Simulation summary

When the tungsten molybdenum nitride W2MoN3 (P-6m2) is calculated with r²SCAN, the D(E) averaged from about 0.2 eV below to about 0.2 eV above EF is 0.536 states/eV per atom. We ran r²SCAN on Cu2ZnSnO4 (P4mm) (at 4 GPa) and found that its D(E) averaged from about 0.2 eV below to about 0.2 eV above EF is 0.254 states/eV per atom.